DFT results

| crystal | symmetry | method | E<sub>form</sub>(RPA) normalised by the number of H atoms [eV] |
|---|---|---|---|
| SrMgH<sub>4</sub> | Cmc2<sub>1</sub>, No. 36 | derived from the RPA on formation and cohesion (on r2SCAN's orbitals) | -0.724 |
| CaLa<sub>2</sub>H<sub>8</sub> | Immm, No. 71 | derived from the RPA on formation and cohesion (on r2SCAN's orbitals) | -0.847 |
| Ti<sub>4</sub>H<sub>5</sub> | P-42m, No. 111 | derived from the RPA on formation and cohesion (on r2SCAN's orbitals) | -0.683 |
| K<sub>2</sub>MgH<sub>4</sub> | I4/mmm, No. 139 | derived from the RPA on formation and cohesion (on r2SCAN's orbitals) | -0.627 |